Calculated properties

the dissociation of SiCl2BrI into SiCl2Br and I in the gas phase was studied in PBE0-D3(BJ)//ωB97X-D3(BJ) (remark: not checked against measurements), where its bond dissociation energy (BDE) at 0 K equals 3.01 eV.